Simulation summary

## B at the Σ3(111)[1-10] coherent twin boundary in fcc Rh, interstitial solute, areal density 1.33 nm⁻²
r²SCAN results
remark: the solute's site lies off the boundary plane
shortest B-Rh contact: 2.03 Å
Bader charge on the boron solute: 0.31 e
expansion normal to the boundary relative to the clean boundary: 0.06 Å

## the gas-phase dissociative electron attachment e⁻ + NH2Br → NHBr + H⁻
PBE0-D3(BJ)//ωB97X-D3(BJ) results
remark: not checked against measurements
minimum energy thermochemically required for the reaction at 0 K: 3.22 eV

## model SiOCH: methylated a-SiO₂, 2.8 Si-CH₃ nm⁻², 1.4 OH nm⁻², reaction [C4H9O3P]H* + HfCl4 → [C4H9O3P]HfCl3* + HCl at a full inhibitor layer of butylphosphonic acid (bound by BuPO3H2 + OH* → PC4H10O3* + H2O; 0.7 per nm²), 10 Pa gas pressure, 1.45 nm² cell
transition-state theory on HSE06-D3(BJ)//r²SCAN+rVV10 results
remark: not checked against measurements; a chelated product may be lower; no saddle was found; one patch of a glass that a learned potential made; the products lie above the transition state; the slab may have a lower form; with estimated vibrations
lg(r_net / s⁻¹) per site, competing pathways excluded, T = 150 °C: 0.6
lg(r_net / s⁻¹) per site, competing pathways excluded, T = 250 °C: 3.5
lg(r_net / s⁻¹) per site, competing pathways excluded, T = 350 °C: 4.1

## surface-fluorinated bixbyite Y₂O₃(111) (3.1 F_br/nm²), surface F atom (bonded to 2 Y; level with the surface's top heavy atom; one of 2 alike)
HSE06 ΔSCF on r²SCAN+rVV10 geometries results
remark: its lab check passed, but had no case like this
F 1s CEBE (vs. vacuum, calibrated to one measured line): 688.96 eV

## Cu₂O(100) with 5.6 bridging OH/nm² (model of native copper oxide), reaction O-H* + SiMe3(NMe2) → O-SiMe3* + HNMe2 (SiMe3(NMe2) = (dimethylamino)trimethylsilane), 10 Pa gas pressure, 1.43 nm² cell
transition-state theory on rev-vdW-DF2//r²SCAN+rVV10 results
remark: this method missed its lab check on sticking probabilities
Arrhenius activation energy of the reaction from the adsorbed state at 250 °C: 0.80 eV
log10(k/s⁻¹) from the adsorbed state at 250 °C: 4.2
log10 kr (reverse reaction, kr in s⁻¹) at 250 °C: -2.1
log10 of the probability of reaction per gas-surface collision at 250 °C: -6.3

## (CH₃)₃CN adsorbed on Mo(111), surface cell area 1.2 nm²
RPBE//rev-vdW-DF2 results
remark: not checked against measurements; a forced packing, past saturation
mean formation energy per adsorbate at 5.0 per nm², referenced to CH₄(g), NH₃(g) and H₂(g): 5.13 eV

## [Ta(CH₃O₃S)(OH)₄(H₂O)] dissolved in water, distorted octahedral, singlet, ligand bound by 1 sulfuryl O; ligand, in any protonation state: methanesulfonate
B3LYP-D4/C-PCM with no outer waters results
internuclear distance between the most positively charged H and the O bonded to it: 0.971 Å
E_ZPE: 334.9 kJ mol⁻¹
co-ordination number of the tantalum centre: 6

## HCO adsorbed on Si-terminated TaSi2(10-12)
rev-vdW-DF2 results
total net Bader charge summed over the adsorbate atoms: -1.85 e
work function shift on adsorption at 1 adsorbate per 1.53 nm²: -0.08 eV
top harmonic vibrational frequency of the adsorbed species: 2995 cm^-1

## the gas-phase dissociative ionization e⁻ + In(allyl)Me → In(allyl)⁺ + CH3 + 2 e⁻
B2GP-PLYP-D3(BJ)//ωB97X-D3(BJ) results
remark: not checked against measurements
minimum energy thermochemically required for the reaction at 0 K: 7.57 eV

## wurtzite AlN (P63mc), B on Al's site next to interstitial H, charge +1
r²SCAN results
remark: such values missed their lab check, which had only other elements
Al 2p initial-state CLS (binding-energy scale, perfect-crystal reference) of one atom at a distance of 2.9 Å from the defect centre: 0.93 eV
initial-state Al 2p core-level binding-energy shift relative to the perfect crystal, averaged over 3 atoms 3.0 Å from the defect center (3rd highest value among 3 site types at that distance): 0.35 eV
Al 2p BE(defective) − BE(pristine), initial state only, single atom, 2nd highest value of 3 kinds of site at 3.0 Å from the defect centre: 0.70 eV
initial-state Al 2p core-level binding-energy shift relative to the perfect crystal (single atom 3.0 Å from the defect center, highest value among 3 inequivalent sites at that distance): 0.80 eV
Al 2p initial-state CLS (binding-energy scale, perfect-crystal reference) of one atom at a distance of 3.1 Å from the defect centre: 0.79 eV
mean initial-state Al 2p binding energy shift of 2 atoms at 3.2 Å from the defect centre, relative to the pristine crystal: 0.58 eV

## wurtzite GaN, Fᵢ, charge 0, spin 1/2, about Cs symmetry, nucleus: Ga with 4 N at 1.93 to 1.95 Å, 4.1 Å from the atom with the most spin, mean of 2 alike
DD-PBE0 on HSE06 geometries results
remark: this charge is never the stable one; the isotropic part lacks core polarization
gallium-69 contact hyperfine constant: -2.75 MHz
b(⁶⁹Ga) (axial hf term, A∥ = a + 2b): 1.85 MHz

## P replacing one Rh atom at a depth of 0.5 Å in Si-terminated RhSi(011) (MnP structure), axis convention b < a < c, P relaxes away from the substitutional site
r²SCAN+rVV10 on rescaled rev-vdW-DF2 geometries results
remark: the same calculation in rev-vdW-DF2 missed its lab check on pure metals
E_subst for P replacing Rh, with μ(P) = E(PH₃, gas) − (3/2)E(H₂, gas) and μ(Rh) = E(solid Rh) per atom: 1.53 eV

## monoclinic IGZO (#10), Tc atom occupying a Ga lattice site, cation-ordered cell, M = 1 μB at charge +3, M = 2 μB at charge +2
HSE06 results
(+2/+3) level relative to the valence band maximum: 0.37 eV
(+2/+3) level's depth below the conduction band minimum: 2.65 eV

## gas-phase dissociation PCl2(OSiMe3)⁺ → PCl(OSiMe3) + Cl⁺
ωB97M-V//ωB97X-D3(BJ) results
remark: not checked against measurements
dissociation energy D_0: 7.69 eV

## silylation channel of the gas-phase MoI₄ + SiH₄ reaction leading to Mo(SiH₃)I₃ + HI
ωB97M-V//ωB97X-D3(BJ) results
Eckart tunneling correction factor for the highest transition state at 100 °C: 1.2
Eckart tunneling correction factor for the highest transition state at 200 °C: 1.1
Eckart tunneling correction factor for the highest transition state at 300 °C: 1.1
Eckart tunneling correction factor for the highest transition state at 400 °C: 1.1

## aqueous [VF2(OH)(H2O)3]⁺, octahedral, doublet
B3LYP-D4/C-PCM with no outer waters results
largest harmonic wavenumber: 3817 cm^-1